With transition-state theory on r2SCAN+rVV10, we obtain for the reaction MoF5* + H2 → MoHF4* + HF on CH3-terminated a-SiO2 (a proxy for SiOCH, with Si-CH3 and OH coverages of 2.8 and 1.4 nm⁻², respectively) holding the species formed in O-H* + MoF6 → O-MoF5* + HF (1.45 nm² cell, gas at 10 Pa) (remark: not checked against measurements; one patch of a glass that a learned potential made; the slab may have a lower form) an Arrhenius activation energy of the reaction from the adsorbed state at 250 °C of 1.55 eV, a log10 A (s⁻¹), reaction from the adsorbed state, 250 °C of 9.6, a log10 of the forward rate constant from the adsorbed state (s⁻¹) at 250 °C of -5.3, a common logarithm of the rate coefficient for the reverse process (per second) at 250 °C of 6.8, an Arrhenius desorption energy E_des of the gaseous product, T = 250 °C of 0.52 eV and a log10 of the attempt frequency for desorption of the volatile product in s⁻¹ at 250 °C of 15.9.